First-principles data

Compound  Symmetry  System  Functional  Remark  Result
h-tungstic oxide  P6/mmm, No. 191  point defect Hf(W), 16.7% Hf substitution  DFT (PBEsol)  doubtful: the cells may be in different spin or electronic states, so their differences needn't come from the stated change  net spin moment of the cell 1.996 μB; largest spin moment on one atom 0.147 μB
La3P2S  P-3m1  (11-20) surface, 10.5 Å film  r2SCAN meta-GGA  -  calculated band gap 0.0 eV
hexagonal chromium disilicide  -  point defect Bi(Cr), sublattice concentration 1/9  optB86b-vdW  -  calculated gap between filled and empty levels 0.000 eV
In7As5Sb2  Immm  neutral As interstitial, 28-atom cell, from the pure elements  DFT (PBEsol)  -  defect formation energy 0.7 eV